DFT results

HSE06@PBE gives O₂Sn(0001) (P3₂21, no. 154) (10.4 Å slab) an ionisation energy of 8.70 eV. Experiment gives O2Sn (P42/mnm) an ionisation energy of 8.6 eV.
DFT-PBEsol gives a (001)-cut slab of Mo₂Si₆W (~10 Å thick ({100} of the parent tetragonal lattice), outermost Mo replaced by Ta) a work function Φ of 4.92 eV.
HSE06@PBE predicts that an atomically thin sheet of BiS₃Sb₃Se₂Te (remark: doubtful) has an ionisation energy of 5.47 eV.
DFT-PBE gives the (11-20) surface of VTiCN (R3m) (7.4 Å film) a calculated VBM–CBM gap of 0.00 eV.
DFT-PBEsol predicts that a neutral As vacancy in Ca2AsH (P4/mmm) (32-atom cell, from the pure elements) has an E_form of 3.61 eV.
PET-OMat-S (machine-learned potential) predicts that the (11-20) surface of TiS (P-6m2) (6.5 Å film) has a surface energy of 1.43 J m-2.
DFT (r2SCAN) gives the (110) surface of Li2SiO3 (Cmc21) (14.0 Å film) a surface energy of 1.09 J m-2.
DFT (r2SCAN) gives hexagonal GeSb₂Te₄(101̄1) (R3̄m, no. 166) (3.7 Å slab) (remark: doubtful: it includes the strain energy of another functional's geometry) a surface energy of 0.34 J m-2.
DFT (LDA) predicts that HfS₆Zr₂(112̄0) (P3̄m1, no. 164) (7.0 Å slab) has a surface energy of 0.51 J m-2.
r2SCAN+D4 predicts that the (110) surface plane of hieratite (F₆K₂Si) (5.7 Å slab) (remark: doubtful: it includes the strain energy of another functional's geometry) has a surface energy of 0.27 J m-2.
DFT-PBE gives AlGaInP₃ (Cm, no. 8) an a of 13.25 Å, a b-axis length of 3.991 Å, a lattice constant c of 5.658 Å, a density of 3.737 g cm⁻³, a ⟨dNN⟩ of 2.409 Å and a lattice angle β of the conventional cell of 115.3 degrees.
DFT-PBEsol gives In₃NPSb (P3m1, no. 156) a mean density of states in a window of roughly ±0.2 eV centred on EF of 0.195 states/eV per atom, a G_VRH of 22.02 GPa, an E_VRH of 59.11 GPa, an elastic tensor component C11 of 91.87 GPa, an elastic tensor component C12 of 44.58 GPa and an elastic tensor component C13 of 42.75 GPa.
DFT (r2SCAN) gives Mo₇Ti (Cmmm, no. 65) an a of 6.306 Å, a b-axis length of 8.891 Å and a lattice constant c of 4.464 Å.
DFT (LDA) gives PbSi₅(112̄0) (P3m1, no. 156) (8.0 Å slab) (remark: doubtful: the gap is so narrow that the bands may be crossed or inverted) a calculated VBM–CBM gap of 0.04 eV.
DFT (LDA) gives ordered Al₀.₅In₀.₂₅Ga₀.₂₅Te₀.₇₅Se₀.₂₅(010) (Immm, no. 71) (8.8 Å slab) a work function Φ of 4.66 eV.
LAK gives ordered AlAs₀.₂₅P₀.₇₅ (P4̄3m, no. 215) a volume per atom of 21.4 Å^3/atom.